Simulation summary

Calculations on the Pd_Si defect 3.5 Å beneath the Ni-terminated (100) surface of δ-Ni2Si (axes b < a < c) with r2SCAN+rVV10 on rescaled rev-vdW-DF2 geometries (remark: the same calculation in rev-vdW-DF2 missed its lab check on pure metals; the clean slab may be magnetic) yield a reaction energy ΔE for host + Pd(s) → Pd-substituted host + Si(s) of 2.45 eV.